Calculated properties

Pd<sub>6</sub>MnAl (#123) | MACE-MPA-0 (machine-learned potential) | cell volume per atom 15.2 A^3/atom
Zn2Si2PSb2As (P1), P1 order with 50% unlike pairs | hybrid DFT (HSE06) | cell volume per atom 23.7 A^3/atom